Computed values

We ran PBE+D3(BJ) on an atomically thin sheet of In2S3 (180°-twisted bilayer, S-on-S stacking) and found that its a-axis lattice constant is 3.801 Å, its mean NN distance is 2.583 Å, its thickness excluding van der Waals radii is 15.69 Å and its centre-to-centre interlayer spacing is 9.641 Å.
We ran DFT-PBE on orthorhombic ordered Ta0.5Nb1.5CN (#25) (periodic 1/1 multilayer) and found that its density is 9.698 g/cm^3, its mean NN distance is 2.217 Å, its a-axis lattice constant is 3.054 Å, its b-axis length is 5.455 Å, its length of lattice vector c is 5.260 Å and its average distance d_avg from N to the 6 nearest atoms is 2.228 Å.
We ran DFT-PBEsol on tetragonal ordered CdTe0.5Se0.5 (#123) (periodic 3/3 multilayer) (remark: doubtful) and found that its average DOS within approximately ±0.4 eV of the Fermi level is 0.283 states/eV per atom.
When rhombohedral TlScS2 (#166) is calculated with DFT-PBEsol, the hole effective mass mh* harmonically averaged over directions is 0.291 m_e.
When monoclinic MoZr2HfC4 (#8) is calculated with DFT (LDA), the average DOS within approximately ±0.4 eV of the Fermi level is 0.331 states/eV per atom.
When tetragonal NbZrC2 (#123) is calculated with PET-OMAD-S (machine-learned potential), the E_form is -0.81 eV per atom.
We ran PET-OMAD-S (machine-learned potential) on tetragonal Li3PS4 (#121) and found that its E_form is -0.95 eV per atom.
When a sheet of GeC (two layers, turned 180°, C over C) is calculated with DFT-PBE, the E_vac − E_CBM is 2.93 eV.
We ran HSE06@PBE on an atomically thin sheet of SnSe2 (parallel bilayer, Se-on-Se stacking) and found that its computed Eg^dir is 1.652 eV.
We ran rev-vdW-DF2 on an atomically thin sheet of ordered GaTe0.5Se0.5 (remark: doubtful) and found that its ionization energy is 5.64 eV.
We ran DFT (LDA) on monoclinic MoTiSSe2Te (#6) (periodic 2/2 multilayer) and found that its mean atomic volume is 20.8 A^3/atom.
We ran GFN1-xTB (tight binding) on monoclinic ordered In0.5Ga0.25Al0.25As0.5P0.5 (#8) (periodic 2/2 multilayer) and found that its mean atomic volume is 23.9 A^3/atom.